GGA-PBEsol gives CsGeO6Br (P312) a lowest ω_opt(Γ) (< 0 if imaginary) of 56.31 cm⁻¹, an average high-frequency dielectric constant of 3.574 and a polarization-averaged long-wavelength refractive index of 1.891. PET-MAD-S 1.6 (machine-learned potential) predicts that Ba2GaSbO6 (Fm-3m) (remark: without LO-TO splitting) has an ω_max(Γ) of 705 cm⁻¹. r²SCAN gives VNi7 (Fm-3m) (+3% biaxial strain in the (001) plane, other dimensions held) (remark: doubtful) an average DOS within approximately ±0.2 eV of the Fermi level of 1.018 states/eV per atom, a spin polarisation in the vicinity of the Fermi level of -82.04 % and a largest local magnetic moment (spin contribution) of 1.018 Bohr magnetons. mBJ gives InS (Pnnm) ([010]–[100] shear strain: +3.38%) a median ħω of optical transitions of 5.090 eV.